Simulation summary

W adatom on free-standing 1L 1H-MoTe₂ with one top-face Te atom exchanged for O; RPBE on r2SCAN+rVV10 geometries (remark: not checked against measurements; the top is a crossing of two electronic states; assumes that the spin changes freely); out-of-plane diffusion barrier across the sheet from the top side, from the landing site 4.44 eV; activation energy for passing through the sheet from below, starting from the landing site 0.78 eV
the aqueous cleavage of the Si-N bond of Si(NHSiH3)2F-NHSiH3 (a cluster model of silicon nitride) by H2PO4⁻, 3 further explicit waters, etchant at 1 mol/L, associative path; ωB97M-V/SMD//B3LYP-D4 (remark: this method missed its lab check); G_rel of the product complex (25 °C, reference: infinitely separated reactants) -6.9 kJ mol⁻¹